formula	system	theory	remark	change in adsorption energy from the clean surface (positive if weaker) [eV]
MoH2Cp2 adsorbed on Mo(321) precovered with 6.6 CO per nm²	A = 1.67 nm²	r2SCAN+rVV10//rev-vdW-DF2	the same calculation in rev-vdW-DF2 missed its lab check on clean surfaces; an adsorbate's ring lies on the surface, and has nearly left its metal; it may split as it lands	1.37
RhCl(CO)2* on CH3-precovered Rh(211), 7.5 CH3 nm⁻²	A = 1.07 nm²	r2SCAN+rVV10//rev-vdW-DF2	the same calculation in rev-vdW-DF2 missed its lab check on clean surfaces; the layer rearranges into a higher form than its reference, and a lower one may exist; an adsorbed state may be short-lived; it may split as it lands; the slab's lower magnetic state isn't used	2.33
AlI3* on Al-terminated θ-CuAl2(001) with 2.2 hfac/nm²	1.83 nm² cell, hfac: hexafluoroacetylacetonate	r2SCAN+rVV10//rev-vdW-DF2	the same calculation in rev-vdW-DF2 missed its lab check on clean surfaces; the surface itself rearranges; the layer rearranges into a higher form than its reference, and a lower one may exist; an adsorbed state may be short-lived; the layer has a lower arrangement that the search missed; the search may have missed a lower arrangement of the layer; the clean surface's cell may differ in width; it binds differently on the clean surface	1.09
RuCl4 on B/Ru(0001) at an B precoverage of 23.6 atoms/nm²	A = 1.02 nm²	optB88-vdW//rev-vdW-DF2	the same calculation in rev-vdW-DF2 missed its lab check on clean surfaces; the surface itself rearranges; a bond is so stretched that an adsorbate may be little more than its pieces; an adsorbed state may be short-lived; it may split as it lands; the layer has a lower arrangement that the search missed; the search may have missed a lower arrangement of the layer	1.60
SiH2Cl on Si-terminated tetragonal MoSi2(112) in the presence of preadsorbed fluorine (16.9 × 10¹⁴ atoms/cm²)	A = 1.24 nm²	rev-vdW-DF2	this method missed its lab check on clean surfaces; the surface itself rearranges; the layer rearranges into a higher form than its reference, and a lower one may exist; an adsorbed state may be short-lived; the layer has a lower arrangement that the search missed; may include a further rebuilding of the surface	1.64
CH3CHOH adsorbate on Ir(111) predosed with 1.9 hfac per square nanometre	1.61 nm² cell, hfac: hexafluoroacetylacetonate	RPBE//rev-vdW-DF2	the same calculation in rev-vdW-DF2 missed its lab check on clean surfaces; the clean surface's cell may differ in width	0.68
atomic H adsorbed on Ni/Si-terminated NiSi(111) precovered with 1.3 iPr-amd per nm²	1.54 nm² cell, iPr-amd: N,N'-diisopropylacetamidinate	rev-vdW-DF2	this method missed its lab check on clean surfaces; the clean surface's cell may differ in width	0.04
TaF4 adsorbed on Si-terminated TaSi2(10-12) with 15.7 × 10¹⁴ atoms/cm² of predeposited Si	A = 1.53 nm²	rev-vdW-DF2	this method missed its lab check on clean surfaces; the surface itself rearranges; the layer rearranges into a lower form than its reference; the layer is metastable; the clean surface was searched harder than the layer	0.48
MoO2Br2 adsorbed on Si-terminated Mo3Si(110) with 17.7 × 10¹⁴ atoms/cm² of predeposited Si	A = 1.35 nm²	RPBE//rev-vdW-DF2	the same calculation in rev-vdW-DF2 missed its lab check on clean surfaces; the surface itself rearranges; an adsorbed state may be short-lived; it may split as it lands; the search may have missed a lower arrangement of the layer	0.60
atomic H adsorbed on Co/Si-terminated CoSi(100) precovered with 1.3 iPr-amd per nm²	1.56 nm² cell, iPr-amd: N,N'-diisopropylacetamidinate	rev-vdW-DF2	this method missed its lab check on clean surfaces; the clean surface's cell may differ in width	-0.02
SiHCl2 adsorbed on Si-terminated IrSi(011) (axes b < a < c) precovered with 2.5 CH2CHCH2 per nm²	A = 1.57 nm²	RPBE//rev-vdW-DF2	the same calculation in rev-vdW-DF2 missed its lab check on clean surfaces; an adsorbed state may be short-lived	0.95
SiH2I2 on I-precovered (5.7 nm⁻²) Ni-terminated δ-Ni2Si(100), b<a<c	A = 1.05 nm²	r2SCAN+rVV10//rev-vdW-DF2	the same calculation in rev-vdW-DF2 missed its lab check on clean surfaces; an adsorbed state may be short-lived; an adsorbate has partly split; it may split as it lands	1.71
CH3 on NiAl(110) (Al/Ni termination) precovered by N,N′-diisopropylacetamidinate at 1.2 per nm²	1.64 nm² cell, iPr-amd: N,N'-diisopropylacetamidinate	RPBE//rev-vdW-DF2	the same calculation in rev-vdW-DF2 missed its lab check on clean surfaces; the clean surface's cell may differ in width	0.16